Calculated properties

hafnium silver sulfide Hf2AgS4 in Fd-3m, gold-on-silver substitution, doped with 12.5% gold
functional: mBEEF
electronic density of states near the Fermi level (within about 0.4 eV): 0.366 states/eV per atom

W4TaS8Se2 in P1, arsenic-on-selenium substitution (site 2 of 2), 1/4 substitution
functional: r2SCAN+D3(BJ)
lattice constant a: 3.236 Å
b: 6.407 Å
c-axis length: 14.13 Å
mean distance between the dopant and its 3 nearest neighbours: 2.513 Å
relative change in mean atomic volume: -0.855 %

Pa3As4 in I-43d, neutral As vacancy, 28-atom cell
functional: DFT-r2SCAN
electronic density of states near the Fermi level (within about 0.4 eV): 1.845 states/eV per atom

Ga3NP2 in Imm2, neutral Ga vacancy (next to 1 N), 30-atom cell, from the pure elements
functional: r2SCAN+D3(BJ)
formation energy E_f: 4.4 eV

Sr2RhGa in R3m, (11-20) surface, 10.7 Å film
functional: r2SCAN+D3(BJ)
electronic density of states near the Fermi level (within about 0.2 eV): 0.686 states/eV per atom

CuAuLi8 in I41/a
functional: DFT-HSE06
remark: doubtful: it includes the strain energy of another functional's geometry
energy of mixing ΔE_mix (reference states: AuLi4 and CuLi4, both in space group I4/m): 0.112 meV per atom

intermetallic Mg4AgIn5, slab model of the (110) surface, ~9 Å thick, outermost In replaced by Ga
functional: DFT-HSE06
calculated band gap: 0.0 eV

zirconium gallium nitride Zr2GaN in P6_3/mmc, neutral gallium vacancy, periodic cell with 32 atoms
functional: DFT-HSE06
electronic density of states near the Fermi level (within about 0.4 eV): 0.338 states/eV per atom

Eu2O2S(10-11) surface in P-3m1, 11.9 Å slab
functional: DFT-PBEsol
E_vac − E_F: 2.5 eV

intermetallic ZrCu5Al7 in C2, neutral aluminum vacancy (next to 7 Al, 6 Cu and 1 Zr), relative to the pure elements, supercell of 26 atoms
functional: DFT-HSE06
remark: doubtful: it includes the strain energy of another functional's geometry
formation energy E_f: 1.8 eV

Al6P2As3Sb in Pmm2
functional: DFT-HSE06
calculated largest gap near E_F: 1.530 eV
calculated energy separation between the highest filled and lowest empty states: 1.530 eV

gallium aluminum arsenide Ga5Al2As7 in Imm2, neutral arsenic on the gallium site (site 3 of 3), periodic cell with 28 atoms
functional: DFT-HSE06
calculated largest gap near E_F: 0.746 eV
calculated energy separation between the highest filled and lowest empty states: 0.746 eV

intermetallic Li3NdBi2(10-10) surface in P-3m1, 4.0 Å slab
functional: rMS-RPBEl
electronic density of states near the Fermi level (within about 0.2 eV): 0.791 states/eV per atom
largest atomic spin magnetic moment: 2.967 μ_B

tungsten molybdenum vanadium selenide WMo2VSe8 in P3m1, neutral selenium vacancy (site 5 of 8), periodic cell with 36 atoms
functional: r2SCAN+rVV10
electronic density of states near the Fermi level (within about 0.4 eV): 0.146 states/eV per atom
spin polarization near the Fermi level: -18.31 %
total spin magnetic moment of the cell: 2.953 μ_B
largest atomic spin magnetic moment: 1.080 μ_B

Ge2TeS3 in C2
functional: DFT-HSE06
calculated band gap: 2.6 eV

HfZrC in P3m1, neutral C vacancy, 27-atom cell, from the pure elements
functional: MACE-MPA-0 (machine-learned potential)
formation energy E_f: 2.4 eV